ωB97M-V/SMD//B3LYP-D4 gives the second transition state in the aqueous oxidation of the Ge-Ge bond of Ge(OH)F2-GeH3 (a cluster model of germanium) by peracetic acid (3 further explicit waters, etchant at 1 mol/L, multistep oxidation; at this point: H transfer) an IAO charge on the central Ge atom of 0.95 e and an IAO charge on the leaving Ge of 0.83 e.